Simulation summary

HSE06 gives tetragonal ordered Mg0.25Cd0.25Hg0.25Zn0.25S (No. 82) a calculated electronic band gap of 2.36 eV.
HSE06 predicts that an orthorhombic H2MnOCl2(100) slab (No. 62) (13.3 Å thick layer) has a conduction band minimum below the vacuum level of 2.18 eV.